DFT results

Ag13In3 (Amm2), under uniaxial strain of +2% in the [100] direction, other dimensions fixed
functional: HSE06
calculated electronic band gap: 0.00 eV

BaSrAu3 (Amm2), at 4 GPa
functional: PBEsol+D3(BJ)
calculated electronic band gap: 0.00 eV

ScIn2SiS2 (C2/c), at 1 GPa
functional: SOGGA11
calculated electronic band gap: 0.00 eV

HfFePd6 (P4/mmm), (001)-plane biaxial strain: -0.8%
functional: rMS-RPBEl
calculated electronic band gap: 0.00 eV

MgPt4Zn3 (I4/mmm), +2.4% biaxial strain in the (100) plane
functional: LDA
calculated electronic band gap: 0.00 eV

AgSeO3 (P21/m)
functional: evGW0@PBEsol
calculated electronic band gap: 1.83 eV

Ni7Zn3 (C2/m), ferromagnetically ordered
functional: optB86b-vdW
calculated electronic band gap: 0.00 eV

CuAgAl2Te4 (C2)
functional: sX-LDA
calculated electronic band gap: 1.87 eV